DFT results

* GaSc5N6 (P-6m2, no. 187), neutral missing Sc atom (site 2 of 3), 36-atom host supercell: r2SCAN meta-GGA (remark: doubtful: the moment doesn't fit the electron count, so bands are partly filled on this k-mesh) net spin magnetic moment per cell 2.559 μ_B, maximum local spin moment 0.392 μ_B
* ZrGeO4 (I-4m2, no. 119), substitutional Nb on the Zr site, site fraction 1/5: GGA-PBEsol (remark: doubtful: the moment doesn't fit the electron count, so bands are partly filled on this k-mesh) net spin magnetic moment per cell 0.778 μ_B, maximum local spin moment 0.269 μ_B
* KLaSiS4 (P21/m, no. 11), substitutional Cl on the S site (site 3 of 3), with 12.5% chlorine: DFT-LDA (remark: doubtful: the moment doesn't fit the electron count, so bands are partly filled on this k-mesh) net spin magnetic moment per cell 0.872 μ_B, maximum local spin moment 0.386 μ_B
* K3BaSe2Cl (P4/mmm, no. 123), neutral native K interstitial, 28-atom host supercell: AM05 (remark: doubtful: the moment doesn't fit the electron count, so bands are partly filled on this k-mesh) net spin magnetic moment per cell 0.750 μ_B, maximum local spin moment 0.010 μ_B